Calculated properties

Q: What does PET-MAD, on structures that it relaxed and DFT didn't give for the (100) surface of MnCo5Al6 (Cmmm) (remark: on (100), next to Mn)?
A: The barrier to splitting adsorbed NH3 by a learned potential, which relaxed the structures is 1.09 eV and the transition-state energy for splitting NH3 by a learned potential, which relaxed the structures is -0.154 eV.

Q: What does PET-MAD, on structures that it relaxed and DFT didn't give for the (210) surface of HfMoSi (Pnma) (remark: on (210), N next to Hf and Mo, H to Mo)?
A: The barrier to splitting adsorbed NH3 by a learned potential, which relaxed the structures is 0.84 eV and the transition-state energy for splitting NH3 by a learned potential, which relaxed the structures is -0.539 eV.

Task: estimate the PET-MAD, on structures that it relaxed and DFT didn't result for a (100)-oriented monoclinic NiFe3Mo6N2 surface (P21) (remark: on (100), N next to Fe and Mo, H to Fe).
Answer: barrier to splitting adsorbed NH3 by a learned potential, which relaxed the structures 0.35 eV and transition-state energy for splitting NH3 by a learned potential, which relaxed the structures -0.882 eV

Q: What does PET-MAD, on structures that it relaxed and DFT didn't give for the (100) surface of Sc3ZrO (Cm) (remark: on the Sc3Zr side of (100), next to Sc)?
A: The barrier to splitting adsorbed NH3 by a learned potential, which relaxed the structures is 0.30 eV and the transition-state energy for splitting NH3 by a learned potential, which relaxed the structures is -0.466 eV.

Task: estimate the PET-MAD, on structures that it relaxed and DFT didn't result for a (10-12)-oriented trigonal Ni2LaCaSi2 surface (P-3m1) (remark: on (10−12), nearest to Ni).
Answer: barrier to splitting adsorbed NH3 by a learned potential, which relaxed the structures 0.76 eV, transition-state energy for splitting NH3 by a learned potential, which relaxed the structures -0.05 eV and energy of NH3's fragments side by side by a learned potential, which relaxed the structures -0.99 eV